{"formula": "the reaction Ru(Me-amd)2(CO)2(g) + 2 H2O(g) → Ru(s) + 2 CH3NC(CH3)NCH2(g) + 2 CO2(g) + 3 H2(g)", "case": "Me-amd: N,N'-dimethylacetamidinate", "xc": "optB88-vdW//rev-vdW-DF2", "remark": "this method missed its lab check, putting depositions too far uphill", "ΔE_rxn (electronic) [eV]": 3.12, "reaction Gibbs energy at 200 °C with all gaseous species at partial pressures of 1 bar [eV]": 0.04, "reaction Gibbs energy at 300 °C with all gaseous species at partial pressures of 1 bar [eV]": -0.46, "reaction Gibbs energy at 400 °C with all gaseous species at partial pressures of 1 bar [eV]": -0.96}